First-principles data

SrMg2InSn (I4mm), (100) surface, 4.7 Å film
functional: r²SCAN
specific surface energy: 0.79 J/m^2

orthorhombic Ga4PtY (Cmcm), (110) face, 8.1 Å thin film
functional: HSE
remark: doubtful: it includes the strain energy of another functional's geometry
specific surface energy: 1.27 J/m^2

orthorhombic AlZnZr2 (Amm2), (010) face, 6.7 Å thin film
functional: HSE
remark: doubtful: it includes the strain energy of another functional's geometry
specific surface energy: 1.79 J/m^2

rhombohedral Te4W3 (R-3), (10-11) face, 14.1 Å thin film
functional: PET-OMat-S (machine-learned potential)
specific surface energy: 0.26 J/m^2

tetragonal PdTa (P4/nmm), (100) face, 6.6 Å thin film
functional: WC
remark: doubtful: it includes the strain energy of another functional's geometry
specific surface energy: 2.88 J/m^2

tetragonal Ba3Sr4 (I4/mmm), (101) face, 4.7 Å thin film
functional: r2SCAN+D4
specific surface energy: 0.40 J/m^2

rhombohedral BiSSc2 (R-3m), (11-20) face, 5.7 Å thin film
functional: r²SCAN
specific surface energy: 0.91 J/m^2

NbW3Mo2 (Imma), (001) surface, 9.0 Å film
functional: HSE
remark: doubtful: it includes the strain energy of another functional's geometry
specific surface energy: 3.40 J/m^2

Ca2Rh2Sb (C2/c), (100) surface, 14.4 Å film
functional: MACE-MPA-0 (machine-learned potential)
specific surface energy: 0.91 J/m^2

monoclinic BK3P2 (C2/c), (110) face, 6.2 Å thin film
functional: GGA-PBEsol
specific surface energy: 0.25 J/m^2

GeSiC (I-4m2), (100) surface, 5.0 Å film
functional: HSE
remark: doubtful: it includes the strain energy of another functional's geometry
specific surface energy: 1.66 J/m^2

tetragonal CoPt (P4/nmm), (001) face, 7.2 Å thin film
functional: MS1
remark: doubtful: it includes the strain energy of another functional's geometry
specific surface energy: 1.72 J/m^2

cubic Ba3Pd4Zn4 (I-43m), (001) face, 7.9 Å thin film
functional: r2SCAN+SOC
specific surface energy: 0.84 J/m^2

La4Pd2Ag5 (P2/m), (100) surface, 22.1 Å film
functional: GGA-PBEsol
specific surface energy: 0.98 J/m^2

orthorhombic K3NbO2S2 (Fmm2), (110) face, 6.9 Å thin film
functional: MACE-MPA-0 (machine-learned potential)
specific surface energy: 0.26 J/m^2

tetragonal Co2CuZr2 (P4/mbm), (100) face, 13.2 Å thin film
functional: r²SCAN
specific surface energy: 2.09 J/m^2

tetragonal Co2CuNi (I-4m2), (100) face, 7.0 Å thin film
functional: HSE12s
remark: doubtful: it includes the strain energy of another functional's geometry
specific surface energy: 1.49 J/m^2

tetragonal AuNiPdTi (I-4m2), (100) face, 9.6 Å thin film
functional: r²SCAN
specific surface energy: 2.10 J/m^2

tetragonal CoMnNi2 (I4/mmm), (100) face, 3.5 Å thin film
functional: HSE
remark: doubtful: it includes the strain energy of another functional's geometry
specific surface energy: 1.37 J/m^2

monoclinic Al2FeLiO6 (C2/m), (010) face, 8.4 Å thin film
functional: r²SCAN
remark: not the ground state
specific surface energy: 1.54 J/m^2

monoclinic Ta4Ti4W3 (C2/m), (110) face, 4.5 Å thin film
functional: GAM
remark: doubtful: it includes the strain energy of another functional's geometry
specific surface energy: 3.17 J/m^2

tetragonal AuNb2 (P4/nmm), (100) face, 5.0 Å thin film
functional: HSE
remark: doubtful: it includes the strain energy of another functional's geometry
specific surface energy: 2.12 J/m^2

rhombohedral MoV6 (R-3), (11-20) face, 16.7 Å thin film
functional: HSE
remark: doubtful: it includes the strain energy of another functional's geometry
specific surface energy: 3.10 J/m^2

tetragonal MoNb4 (I4/m), (110) face, 10.3 Å thin film
functional: HSE
remark: doubtful: it includes the strain energy of another functional's geometry
specific surface energy: 2.54 J/m^2

monoclinic MgO4Ru (P2/c), (001) face, 5.0 Å thin film
functional: GGA-PBEsol
specific surface energy: 1.05 J/m^2

TaNbMo2 (P4/mmm), (110) surface, 6.8 Å film
functional: r²SCAN
specific surface energy: 2.93 J/m^2

orthorhombic Ti3W (Cmcm), (001) face, 4.4 Å thin film
functional: r²SCAN
specific surface energy: 2.06 J/m^2

orthorhombic Rh6Ti5V (Immm), (001) face, 12.1 Å thin film
functional: PET-OMat-S (machine-learned potential)
specific surface energy: 2.05 J/m^2

tetragonal Ir2Rh (P4/mmm), (101) face, 10.5 Å thin film
functional: SG4
remark: doubtful: it includes the strain energy of another functional's geometry
specific surface energy: 3.08 J/m^2

cubic MoPd12 (Im-3), (001) face, 11.0 Å thin film
functional: PET-OMat-S (machine-learned potential)
specific surface energy: 1.56 J/m^2

rhombohedral CdSe4Sn3 (R-3m), (10-10) face, 3.6 Å thin film
functional: DFT-LDA
remark: doubtful: it includes the strain energy of another functional's geometry
specific surface energy: 0.49 J/m^2

orthorhombic BiGaSr (Pnma), (110) face, 8.4 Å thin film
functional: r²SCAN
specific surface energy: 0.55 J/m^2